DFT results

r2SCAN meta-GGA gives Y5NiRh4 (space group P4/mmm) an Y 4d PDOS at E_F (states/eV/Y atom) of 0.35, a Ni 3d PDOS at E_F (states/eV/Ni atom) of 0.58 and a Rh 4d PDOS at E_F (states/eV/Rh atom) of 0.39.
r2SCAN meta-GGA gives Ba2Au3Sn4Bi (space group P-4m2) a Ba 5d PDOS at E_F (states/eV/Ba atom) of 0.31, an Au 5d PDOS at E_F (states/eV/Au atom) of 0.084, a Sn 5s PDOS at E_F (states/eV/Sn atom) of 0.042, a Sn 5p PDOS at E_F (states/eV/Sn atom) of 0.43, a Bi 6s PDOS at E_F (states/eV/Bi atom) of 0.085 and a Bi 6p PDOS at E_F (states/eV/Bi atom) of 0.22.
r2SCAN meta-GGA gives Zr₄Sc₅ (space group I4/mmm) a Sc 3d PDOS at E_F (states/eV/Sc atom) of 1.05 and a Zr 4d PDOS at E_F (states/eV/Zr atom) of 1.05.
r2SCAN meta-GGA gives RhMnMg₂As₂ (space group Ibam) a Mn 3d PDOS at E_F (states/eV/Mn atom) of 0.47, a Rh 4d PDOS at E_F (states/eV/Rh atom) of 1.17, an As 4s PDOS at E_F (states/eV/As atom) of 0.020 and an As 4p PDOS at E_F (states/eV/As atom) of 0.54.
r2SCAN meta-GGA predicts that Au2GeBi (space group R-3m) has an Au 5d PDOS at E_F (states/eV/Au atom) of 0.10, a Ge 4s PDOS at E_F (states/eV/Ge atom) of 0.048, a Ge 4p PDOS at E_F (states/eV/Ge atom) of 0.59, a Bi 6s PDOS at E_F (states/eV/Bi atom) of 0.016 and a Bi 6p PDOS at E_F (states/eV/Bi atom) of 0.58.
r2SCAN meta-GGA gives RhNiSc₂ (space group Fm-3m) a Sc 3d PDOS at E_F (states/eV/Sc atom) of 0.43, a Ni 3d PDOS at E_F (states/eV/Ni atom) of 0.57 and a Rh 4d PDOS at E_F (states/eV/Rh atom) of 0.42.
r2SCAN meta-GGA gives Cu5Se2S2 (space group Cm) a Cu 3d PDOS at E_F (states/eV/Cu atom) of 0.48, a Se 4p PDOS at E_F (states/eV/Se atom) of 0.92 and a S 3p PDOS at E_F (states/eV/S atom) of 0.72.
r2SCAN meta-GGA gives IrRh₂Co₂Ca₂B₄ (space group Fmmm) a Ca 3d PDOS at E_F (states/eV/Ca atom) of 0.18, a Co 3d PDOS at E_F (states/eV/Co atom) of 0.76, a Rh 4d PDOS at E_F (states/eV/Rh atom) of 0.27, an Ir 5d PDOS at E_F (states/eV/Ir atom) of 0.22 and a B 2p PDOS at E_F (states/eV/B atom) of 0.35.
r2SCAN meta-GGA gives Ni₂S (space group Cmc2₁) a Ni 3d PDOS at E_F (states/eV/Ni atom) of 0.61 and a S 3p PDOS at E_F (states/eV/S atom) of 0.30.
r2SCAN meta-GGA predicts that Zn₆Pd₅Mg (space group Immm) has a Pd 4d PDOS at E_F (states/eV/Pd atom) of 0.23 and a Zn 3d PDOS at E_F (states/eV/Zn atom) of 0.007.
r2SCAN meta-GGA gives RuNb₂Ta₂ (space group I4/mmm) a Ta 5d PDOS at E_F (states/eV/Ta atom) of 0.41, a Nb 4d PDOS at E_F (states/eV/Nb atom) of 0.57 and a Ru 4d PDOS at E_F (states/eV/Ru atom) of 0.37.
r2SCAN meta-GGA predicts that LaNiBC (space group P4/nmm) has a La 5d PDOS at E_F (states/eV/La atom) of 0.29, a La 4f PDOS at E_F (states/eV/La atom) of 0.025, a Ni 3d PDOS at E_F (states/eV/Ni atom) of 0.37, a B 2p PDOS at E_F (states/eV/B atom) of 0.096 and a C 2p PDOS at E_F (states/eV/C atom) of 0.10.
r2SCAN meta-GGA predicts that Na2MnV2Se6 (space group C2/m) has a Mn 3d PDOS at E_F (states/eV/Mn atom) of 0.027, a V 3d PDOS at E_F (states/eV/V atom) of 0.39 and a Se 4p PDOS at E_F (states/eV/Se atom) of 0.091.
r2SCAN meta-GGA gives CuNi₃ (space group I4/mmm) a Ni 3d PDOS at E_F (states/eV/Ni atom) of 0.91 and a Cu 3d PDOS at E_F (states/eV/Cu atom) of 0.24.
r²SCAN+rVV10 predicts that IrMgSr₂ (space group R3m) has a Sr 4d PDOS at E_F (states/eV/Sr atom) of 0.59 and an Ir 5d PDOS at E_F (states/eV/Ir atom) of 0.38.
r2SCAN meta-GGA predicts that Al₆Ga₅Y₃ (space group Pmmn) has an Y 4d PDOS at E_F (states/eV/Y atom) of 0.28, a Ga 4s PDOS at E_F (states/eV/Ga atom) of 0.044, a Ga 4p PDOS at E_F (states/eV/Ga atom) of 0.16 and an Al 3p PDOS at E_F (states/eV/Al atom) of 0.089.
r2SCAN meta-GGA predicts that Au₂Er (space group I4/mmm) has an Er 5d PDOS at E_F (states/eV/Er atom) of 0.50 and an Au 5d PDOS at E_F (states/eV/Au atom) of 0.031.
r2SCAN meta-GGA gives In₇Cu₅Y (space group Imm2) an Y 4d PDOS at E_F (states/eV/Y atom) of 0.56, a Cu 3d PDOS at E_F (states/eV/Cu atom) of 0.064, an In 5s PDOS at E_F (states/eV/In atom) of 0.072 and an In 5p PDOS at E_F (states/eV/In atom) of 0.21.
r2SCAN meta-GGA gives Nb3MnIr4 (space group Pmma) a Nb 4d PDOS at E_F (states/eV/Nb atom) of 0.78, a Mn 3d PDOS at E_F (states/eV/Mn atom) of 0.41 and an Ir 5d PDOS at E_F (states/eV/Ir atom) of 0.43.
r2SCAN meta-GGA predicts that In₂La (space group Fd-3m) has a La 5d PDOS at E_F (states/eV/La atom) of 1.04, a La 4f PDOS at E_F (states/eV/La atom) of 0.082, an In 5s PDOS at E_F (states/eV/In atom) of 0.026 and an In 5p PDOS at E_F (states/eV/In atom) of 0.36.
r2SCAN meta-GGA gives Rh₅V (space group Cmmm) a V 3d PDOS at E_F (states/eV/V atom) of 0.42 and a Rh 4d PDOS at E_F (states/eV/Rh atom) of 0.70.
r2SCAN meta-GGA gives HfNb6Mo2 (space group C2/m) a Hf 5d PDOS at E_F (states/eV/Hf atom) of 0.78, a Nb 4d PDOS at E_F (states/eV/Nb atom) of 0.97 and a Mo 4d PDOS at E_F (states/eV/Mo atom) of 0.78.
r2SCAN meta-GGA predicts that ordered LaIr₂Ga₁.₅Al₀.₅ (space group P-4m2) has a La 5d PDOS at E_F (states/eV/La atom) of 0.44, a La 4f PDOS at E_F (states/eV/La atom) of 0.063, an Ir 5d PDOS at E_F (states/eV/Ir atom) of 0.32, a Ga 4s PDOS at E_F (states/eV/Ga atom) of 0.056, a Ga 4p PDOS at E_F (states/eV/Ga atom) of 0.27 and an Al 3p PDOS at E_F (states/eV/Al atom) of 0.36.
r2SCAN meta-GGA gives LaSi₂ (lanthanum disilicide) (space group P6/mmm) a La 5d PDOS at E_F (states/eV/La atom) of 0.66, a La 4f PDOS at E_F (states/eV/La atom) of 0.23 and a Si 3p PDOS at E_F (states/eV/Si atom) of 0.37.